Computed values

At the PET-OMAD-S (machine-learned potential) level, ordered Hf4.5Ti0.5N2 (P-1, no. 2) (closely spaced dopants) shows a pairwise interaction energy ΔE_int (positive = repulsive) of -0.035 eV.

At the DFT-HSE06 level, Rh3Al2Pt22 (Fmm2) (middle pair) (remark: doubtful: it includes the strain energy of another functional's geometry) shows a pairwise interaction energy ΔE_int (positive = repulsive) of -0.018 eV.

At the DFT (LDA) level, Sn6GaGe8C3 (Cm, no. 8) (closely spaced dopants) (remark: doubtful: it includes the strain energy of another functional's geometry) shows a pairwise interaction energy ΔE_int (positive = repulsive) of 0.121 eV.

According to MACE-MPA-0 (machine-learned potential), PtAu5Zn2 (Pm, no. 6) (closely spaced dopants) has a pairwise interaction energy ΔE_int (positive = repulsive) of 0.013 eV.

According to HISS, YSc6Se7S (P1) (close pair) (remark: doubtful: it includes the strain energy of another functional's geometry) has a pairwise interaction energy ΔE_int (positive = repulsive) of 0.424 eV.

At the DFT-PBEsol level, V9Zn2Si16 (P1, no. 1) (closely spaced dopants) (remark: doubtful) shows a pairwise interaction energy ΔE_int (positive = repulsive) of 0.151 eV.

According to PET-OMat-S (machine-learned potential), Pt16Au2Ag9 (C2/m, no. 12) (distant pair) has a pairwise interaction energy ΔE_int (positive = repulsive) of -0.018 eV.

At the PET-OMAD-S (machine-learned potential) level, Nb9SeS8 (R3m, no. 160) (distant pair) shows a pairwise interaction energy ΔE_int (positive = repulsive) of -0.059 eV.